Computed values

r2SCAN+rVV10//rev-vdW-DF2 predicts that the reaction Ru(hfac)2(CO)2* + O* → Ru(hfac)(CO)2* + CF3C(O)2CHC(CF3)O* on Ru(0001) precovered with 5.0 O per nm² (1.59 nm² cell, hfac: hexafluoroacetylacetonate) (remark: the same calculation in rev-vdW-DF2 missed its lab check on clean surfaces' barriers; only an estimate, as no saddle converged; the clean surface's cell may differ in width; the clean surface's value is doubtful; it binds differently on the clean surface) has a coverage-induced shift of the transition-state energy from its clean-surface value, both relative to the gas phase of 2.24 eV.